formula, space group, functional, volume per atom [Å3/atom]
PrFe2B6, Pmma, DFT-PBE, 9.5